Relaxed structures from a DFT study of interstitial Li at the P core of the 90° Shockley partial in InP (F-43m)

They can include metastable forms and reference structures, such as a clean host or a free molecule. Learned potentials proposed many of the starting structures, and made any amorphous part.

The defect in the dipole's cell (In288LiP288, charge +1), relaxed in r2SCAN:
577
Lattice="20.4103 -20.5032 0.021 22.9027 20.5032 -0.0398 0 0 16.707" pbc="T T T"
P 11.418 -10.664 0.023
P 21.136 -7.263 0.002
P 28.302 -7.265 -0.001
In 8.953 -6.362 0.016
In 23.544 -6.405 0.001
In 30.705 -6.446 0.025
P 30.79 -3.877 0.016
P 37.696 -3.932 0.001
P 8.852 -3.81 0.014
P 23.695 -3.84 -0.002
In 3.966 -2.975 0.006
In 18.926 -2.989 -0.001
In 26.1 -2.972 -0.004
P 19.361 -0.454 -0.009
In 1.108 0.428 0.002
In 8.182 0.407 0.034
P 36.874 2.935 -0.009
P 22.063 2.988 -0.014
In 17.366 3.901 -0.001
In 24.462 3.881 0.018
P 17.438 6.443 0.005
P 24.599 6.427 -0.01
P 31.886 6.366 0.042
In 19.824 7.287 0
In 27.019 7.28 0.009
In 34.313 7.259 -0.005
P 12.647 9.786 -0.014
P 19.84 9.835 0.004
P 27.053 9.834 -0.005
In 15.04 10.621 0.032
In 22.232 10.702 -0.005
In 29.475 10.693 0.01
P 22.183 13.256 -0.014
P 29.441 13.251 -0.015
In 17.393 14.023 -0.003
In 24.588 14.109 -0.021
In 19.642 17.493 -0.031
P 3.532 -0.44 0.065
In 31.881 3.791 0.12
P 15.008 13.17 0.089
In 14.54 0.591 0.196
In 33.192 -3.093 0.288
P 33.937 -0.619 0.904
In 12.05 0.594 1.464
P 36.009 -0.63 1.744
P 12.754 -3.717 1.928
In 12.674 -6.294 2.03
P 30.058 -0.503 2.008
In 25.382 0.444 2.002
In 40.851 0.45 2.04
P 11.42 3.037 2.013
In 6.751 3.895 2.03
In 13.781 3.938 2.047
In 9.061 7.279 2.028
In 23.227 17.513 2.049
P 22.841 20.058 2.046
P 17.621 -17.506 2.088
In 20.034 -16.647 2.093
P 19.91 -14.094 2.092
P 27.079 -14.061 2.065
In 15.033 -13.263 2.098
In 22.318 -13.242 2.09
P 15.036 -10.685 2.093
P 22.284 -10.685 2.087
P 29.446 -10.681 2.075
In 31.857 -9.908 2.088
In 10.218 -9.756 2.116
In 17.465 -9.824 2.095
In 24.683 -9.826 2.088
P 31.847 -7.368 2.094
P 17.517 -7.257 2.099
P 24.72 -7.268 2.086
P 10.233 -7.173 2.102
In 19.943 -6.407 2.093
In 27.119 -6.43 2.085
P 27.23 -3.868 2.079
P 5.223 -3.813 2.106
P 20.098 -3.845 2.097
In 36.519 -3.144 2.103
In 22.52 -2.973 2.082
In 29.626 -3.047 2.095
In 7.647 -2.912 2.14
In 15.278 -2.928 2.058
P 15.905 -0.442 2.116
P 22.947 -0.43 2.059
In 4.782 0.432 2.13
In 18.274 0.424 2.108
P 4.388 2.977 2.07
P 18.505 2.981 2.082
P 25.712 2.991 2.063
In 35.552 3.726 2.08
In 28.163 3.835 2.083
In 20.892 3.857 2.087
P 35.509 6.321 2.07
P 21.004 6.411 2.085
P 28.246 6.398 2.083
P 13.838 6.472 2.081
In 30.681 7.249 2.135
In 16.24 7.261 2.094
In 23.4 7.285 2.087
P 16.244 9.806 2.116
P 23.437 9.841 2.082
P 30.708 9.826 2.097
In 18.632 10.662 2.094
In 25.846 10.705 2.083
P 18.586 13.214 2.095
P 25.813 13.263 2.071
In 20.971 14.088 2.077
In 28.229 14.132 2.077
P 20.839 16.643 2.058
In 34.227 -6.546 2.222
P 7.235 -0.375 2.252
P 33.038 2.884 2.254
P 34.171 -4.005 2.409
In 32.361 0.415 2.653
P 12.318 -0.418 3.854
In 28.834 0.428 4.035
In 37.091 0.428 3.992
In 11.644 -2.883 4.088
P 26.452 -0.442 4.131
P 39.566 -0.437 4.056
P 14.921 2.971 4.119
P 36.851 2.971 4.15
P 7.871 3.105 4.141
In 39.292 3.841 4.13
In 10.261 3.938 4.111
P 10.252 6.481 4.119
P 24.438 16.651 4.141
In 19.641 17.527 4.133
P 21.224 -17.518 4.18
In 23.626 -16.661 4.183
P 16.276 -14.103 4.18
P 23.503 -14.106 4.179
In 25.899 -13.254 4.172
In 18.698 -13.246 4.179
P 11.422 -10.676 4.195
P 18.676 -10.687 4.177
P 25.852 -10.7 4.174
In 28.249 -9.878 4.169
In 13.837 -9.764 4.172
In 21.09 -9.833 4.176
P 21.139 -7.273 4.175
P 28.249 -7.333 4.175
P 13.861 -7.181 4.151
In 30.661 -6.601 4.186
In 16.312 -6.365 4.183
In 23.543 -6.408 4.172
In 9.032 -6.232 4.194
P 30.646 -4.075 4.165
P 37.707 -3.905 4.204
P 16.432 -3.801 4.189
P 23.687 -3.849 4.167
P 9.067 -3.628 4.199
In 3.94 -2.987 4.184
In 18.896 -2.967 4.178
In 26.09 -2.991 4.162
P 3.538 -0.446 4.174
P 19.362 -0.435 4.234
In 1.135 0.435 4.15
In 14.713 0.399 4.193
In 21.787 0.435 4.177
P 29.361 2.947 4.183
P 22.087 2.987 4.165
In 17.307 3.83 4.162
In 24.499 3.862 4.156
P 17.407 6.388 4.18
P 24.617 6.421 4.165
P 31.882 6.355 4.244
In 34.314 7.243 4.164
In 12.649 7.283 4.168
In 19.798 7.251 4.172
In 27.034 7.29 4.166
P 12.64 9.822 4.173
P 19.828 9.805 4.176
P 27.081 9.855 4.164
In 15.048 10.61 4.211
In 22.221 10.679 4.17
In 29.504 10.74 4.175
P 22.176 13.235 4.163
P 29.51 13.318 4.159
In 17.394 14.042 4.188
In 24.576 14.097 4.157
In 31.856 3.779 4.333
P 15.028 13.15 4.264
In 8.357 0.588 4.38
In 32.932 -3.13 4.487
P 32.258 -0.637 5.129
In 10.842 0.588 5.651
P 30.177 -0.637 5.944
P 36.128 -0.503 6.136
In 40.823 0.434 6.146
In 29.587 -3.135 6.236
In 25.356 0.458 6.239
P 11.427 3.037 6.174
In 20.882 3.843 6.245
In 13.816 3.854 6.22
In 28.13 3.864 6.235
P 13.832 6.411 6.237
In 9.062 7.273 6.221
In 23.398 7.272 6.248
P 25.803 13.246 6.243
In 20.972 14.096 6.246
In 28.218 14.11 6.24
P 20.836 16.654 6.224
In 23.224 17.525 6.226
P 22.85 20.074 6.192
P 17.598 -17.517 6.262
In 20.018 -16.661 6.267
P 19.9 -14.103 6.27
P 27.078 -14.067 6.274
In 22.31 -13.252 6.268
In 15.075 -13.219 6.268
P 15.053 -10.654 6.256
P 22.275 -10.693 6.267
P 29.447 -10.681 6.261
In 31.852 -9.887 6.287
In 10.221 -9.761 6.281
In 17.48 -9.814 6.264
In 24.674 -9.834 6.259
P 17.53 -7.255 6.256
P 24.706 -7.277 6.263
P 31.848 -7.346 6.295
P 10.232 -7.176 6.278
In 27.108 -6.457 6.265
In 19.952 -6.406 6.261
In 12.673 -6.297 6.263
P 27.194 -3.9 6.26
P 5.202 -3.843 6.263
P 20.105 -3.85 6.254
P 12.742 -3.714 6.269
In 36.511 -3.052 6.275
In 22.525 -2.981 6.255
In 7.614 -2.919 6.264
In 15.247 -2.913 6.3
P 6.99 -0.433 6.314
P 22.956 -0.441 6.261
In 4.622 0.425 6.297
In 18.116 0.43 6.306
P 4.378 2.983 6.257
P 18.482 2.976 6.255
P 25.693 3.002 6.256
In 35.643 3.848 6.278
In 6.752 3.886 6.257
P 20.998 6.401 6.258
P 28.235 6.419 6.261
P 35.558 6.407 6.254
In 16.224 7.243 6.268
In 30.668 7.275 6.305
P 16.24 9.792 6.296
P 23.434 9.829 6.256
P 30.703 9.844 6.27
In 18.631 10.648 6.263
In 25.843 10.69 6.25
P 18.594 13.198 6.265
In 34.238 -6.536 6.366
P 15.659 -0.376 6.416
P 33.222 2.939 6.43
P 34.195 -3.99 6.482
In 33.853 0.464 6.821
P 10.572 -0.436 8.028
P 26.653 -0.438 8.248
In 29.14 0.43 8.182
In 37.368 0.404 8.167
In 25.892 -13.204 8.347
P 25.87 -10.653 8.35
In 28.274 -9.823 8.347
P 13.895 -7.228 8.328
In 16.335 -6.396 8.349
P 16.484 -3.842 8.345
P 23.695 -3.84 8.347
In 18.926 -2.989 8.348
In 26.099 -2.97 8.337
In 11.271 -2.902 8.259
P 19.362 -0.454 8.344
P 39.751 -0.454 8.278
In 21.759 0.437 8.321
P 36.875 2.935 8.347
P 7.929 2.981 8.322
P 22.063 2.988 8.345
P 29.403 2.972 8.293
P 14.995 3.103 8.332
In 10.289 3.892 8.274
In 17.366 3.901 8.343
In 24.461 3.882 8.312
In 39.292 3.854 8.325
P 10.251 6.44 8.301
In 12.652 7.243 8.325
In 19.824 7.287 8.344
In 27.019 7.28 8.343
In 34.313 7.259 8.345
P 12.647 9.786 8.338
P 27.053 9.835 8.346
In 22.232 10.702 8.339
P 22.183 13.256 8.337
P 29.441 13.251 8.339
In 17.393 14.022 8.348
In 24.588 14.109 8.331
P 24.456 16.664 8.314
In 19.642 17.494 8.321
P 21.215 -17.521 8.357
In 23.613 -16.658 8.361
P 16.278 -14.091 8.361
P 23.508 -14.099 8.357
In 18.701 -13.238 8.361
P 11.418 -10.664 8.375
P 18.674 -10.676 8.358
In 13.846 -9.796 8.352
In 21.089 -9.825 8.355
P 21.136 -7.263 8.355
P 28.302 -7.265 8.357
In 8.953 -6.362 8.369
In 23.544 -6.405 8.352
In 30.706 -6.449 8.372
P 30.793 -3.882 8.352
P 37.697 -3.933 8.35
P 8.852 -3.81 8.368
In 3.965 -2.975 8.359
P 3.532 -0.44 8.419
In 1.108 0.428 8.355
In 8.182 0.407 8.387
P 17.438 6.443 8.356
P 24.599 6.427 8.35
P 31.886 6.364 8.391
P 19.84 9.836 8.355
In 15.04 10.621 8.383
In 29.475 10.692 8.359
P 15.008 13.17 8.439
In 14.54 0.591 8.548
In 31.88 3.789 8.462
In 33.194 -3.095 8.638
P 33.952 -0.623 9.25
In 12.05 0.594 9.816
P 36.02 -0.633 10.095
P 12.753 -3.718 10.281
P 30.107 -0.536 10.321
In 25.367 0.42 10.3
P 17.622 -17.506 10.442
In 20.035 -16.647 10.447
P 19.911 -14.093 10.446
P 27.079 -14.061 10.419
In 22.318 -13.242 10.444
P 15.036 -10.685 10.447
P 22.284 -10.683 10.441
P 29.447 -10.681 10.43
In 31.858 -9.909 10.441
In 17.464 -9.824 10.448
In 24.684 -9.824 10.442
P 31.847 -7.369 10.445
P 24.72 -7.265 10.439
In 19.942 -6.408 10.445
In 27.119 -6.425 10.44
In 12.674 -6.295 10.383
P 27.23 -3.855 10.429
P 20.096 -3.845 10.449
In 29.639 -3.075 10.438
In 22.517 -2.977 10.428
In 15.278 -2.929 10.411
P 22.938 -0.43 10.41
In 40.85 0.449 10.392
P 4.388 2.977 10.423
P 11.421 3.038 10.365
P 18.493 2.981 10.433
P 25.693 3.007 10.426
In 35.551 3.727 10.435
In 6.752 3.895 10.384
In 13.781 3.939 10.398
In 20.873 3.865 10.425
In 28.187 3.862 10.372
P 35.507 6.32 10.422
P 20.997 6.417 10.437
P 28.246 6.412 10.431
P 13.838 6.472 10.434
In 9.062 7.278 10.382
In 16.24 7.261 10.445
In 23.387 7.302 10.426
P 30.708 9.828 10.449
P 23.434 9.853 10.433
In 18.632 10.663 10.445
In 25.846 10.707 10.433
P 18.586 13.214 10.447
P 25.813 13.264 10.425
In 20.97 14.088 10.428
In 28.23 14.133 10.43
P 20.839 16.643 10.41
In 23.226 17.513 10.402
P 22.841 20.058 10.399
In 15.033 -13.263 10.452
In 10.22 -9.756 10.469
P 17.517 -7.257 10.452
P 10.233 -7.173 10.456
P 5.223 -3.813 10.459
In 36.525 -3.147 10.455
In 7.647 -2.912 10.494
P 15.903 -0.442 10.47
In 4.782 0.432 10.484
In 18.273 0.424 10.458
In 30.687 7.253 10.481
P 16.244 9.806 10.468
In 34.229 -6.55 10.574
P 7.235 -0.375 10.605
P 33.027 2.883 10.608
P 34.176 -4.01 10.757
In 32.392 0.407 11.004
P 12.317 -0.418 12.207
In 37.094 0.426 12.345
In 11.644 -2.883 12.441
P 39.568 -0.438 12.409
In 28.938 0.321 12.376
P 21.225 -17.518 12.534
In 23.627 -16.66 12.536
P 16.275 -14.104 12.533
P 23.504 -14.106 12.532
In 25.899 -13.253 12.525
In 18.698 -13.246 12.532
P 11.419 -10.681 12.548
P 18.677 -10.686 12.531
P 25.852 -10.699 12.528
In 28.249 -9.876 12.522
In 13.835 -9.767 12.526
In 21.091 -9.832 12.53
P 21.141 -7.27 12.528
P 28.249 -7.33 12.528
P 13.86 -7.183 12.505
In 30.665 -6.607 12.541
In 16.311 -6.366 12.536
In 23.545 -6.406 12.525
In 9.033 -6.232 12.547
P 30.654 -4.08 12.52
P 16.43 -3.802 12.543
P 23.684 -3.841 12.52
In 3.94 -2.987 12.537
In 18.895 -2.968 12.531
In 26.089 -3 12.517
P 3.537 -0.446 12.527
P 26.472 -0.41 12.482
In 1.135 0.435 12.504
In 14.712 0.399 12.546
In 21.782 0.433 12.528
Li 26.745 2.156 12.529
P 29.308 2.914 12.53
P 14.917 2.971 12.472
P 22.044 2.99 12.518
P 36.849 2.969 12.503
P 7.872 3.105 12.494
In 17.301 3.832 12.515
In 39.291 3.841 12.484
In 10.262 3.937 12.464
In 24.403 3.936 12.51
P 17.404 6.389 12.533
P 10.254 6.48 12.472
P 24.605 6.465 12.518
In 34.312 7.237 12.518
In 12.65 7.283 12.522
In 19.793 7.255 12.526
In 27.037 7.295 12.518
P 12.641 9.823 12.528
P 19.826 9.808 12.53
P 27.08 9.857 12.518
In 22.217 10.685 12.524
In 29.505 10.741 12.528
P 22.174 13.239 12.517
P 29.51 13.319 12.512
In 17.395 14.04 12.542
In 24.576 14.098 12.511
P 24.438 16.651 12.495
In 19.641 17.525 12.487
P 37.707 -3.907 12.559
P 9.066 -3.628 12.552
P 19.359 -0.434 12.587
P 31.87 6.35 12.598
In 15.049 10.609 12.564
P 15.028 13.149 12.618
In 8.357 0.587 12.734
In 31.856 3.776 12.691
In 32.945 -3.144 12.838
P 32.289 -0.65 13.48
In 10.842 0.588 14.005
P 30.222 -0.654 14.328
P 36.134 -0.504 14.491
In 40.822 0.434 14.5
P 11.427 3.037 14.529
P 22.85 20.074 14.546
P 17.598 -17.518 14.615
In 20.019 -16.66 14.62
P 19.9 -14.103 14.623
P 27.079 -14.067 14.627
In 22.31 -13.251 14.621
In 15.073 -13.221 14.621
P 15.052 -10.656 14.61
P 22.276 -10.691 14.621
P 29.448 -10.682 14.613
In 31.853 -9.886 14.642
In 10.222 -9.76 14.635
In 17.479 -9.815 14.617
In 24.675 -9.832 14.612
P 17.529 -7.256 14.61
P 24.707 -7.274 14.617
P 10.233 -7.176 14.632
In 27.108 -6.451 14.617
In 19.951 -6.408 14.615
In 12.673 -6.297 14.617
P 20.101 -3.851 14.609
P 27.198 -3.887 14.616
P 5.202 -3.842 14.616
P 12.742 -3.714 14.622
In 29.602 -3.15 14.599
In 36.513 -3.053 14.631
In 22.521 -2.989 14.616
In 7.614 -2.919 14.618
P 22.939 -0.443 14.615
In 25.333 0.427 14.65
P 4.379 2.983 14.611
P 18.47 2.976 14.611
P 25.674 3.016 14.599
In 35.639 3.845 14.63
In 6.753 3.886 14.61
In 13.816 3.855 14.576
In 20.863 3.851 14.613
In 28.154 3.896 14.649
P 13.832 6.411 14.592
P 20.992 6.407 14.613
P 28.236 6.438 14.618
P 35.555 6.404 14.608
In 16.224 7.243 14.624
In 9.063 7.273 14.574
In 23.385 7.289 14.616
P 23.431 9.841 14.612
P 30.703 9.848 14.625
In 18.631 10.648 14.62
In 25.844 10.69 14.607
P 18.594 13.199 14.62
P 25.803 13.247 14.596
In 20.971 14.096 14.602
In 28.218 14.11 14.594
P 20.835 16.654 14.579
In 23.224 17.525 14.58
P 31.847 -7.344 14.654
In 34.24 -6.54 14.722
In 15.247 -2.913 14.654
P 6.99 -0.433 14.668
In 4.622 0.425 14.65
In 18.114 0.43 14.663
In 30.675 7.281 14.667
P 16.24 9.792 14.651
P 34.198 -3.994 14.842
P 15.657 -0.377 14.77
P 33.212 2.934 14.787
In 33.862 0.462 15.183
P 10.572 -0.436 16.382
In 37.367 0.403 16.526
In 11.271 -2.902 16.613
P 39.75 -0.454 16.634
P 26.655 -0.438 16.63
In 29.138 0.435 16.554
In 10.289 3.892 16.628
P 21.215 -17.521 16.71
In 23.613 -16.658 16.714
P 16.278 -14.091 16.714
P 23.508 -14.099 16.71
In 18.701 -13.238 16.714
In 25.892 -13.204 16.699
P 18.673 -10.677 16.711
P 25.87 -10.653 16.702
In 13.846 -9.796 16.706
In 21.089 -9.826 16.709
In 28.274 -9.823 16.698
P 13.895 -7.228 16.681
In 16.335 -6.396 16.704
P 16.483 -3.842 16.699
In 21.758 0.438 16.691
P 7.929 2.981 16.676
P 29.402 2.975 16.681
P 14.995 3.104 16.689
In 39.292 3.854 16.677
P 10.251 6.44 16.654
In 12.652 7.243 16.679
P 24.456 16.664 16.668
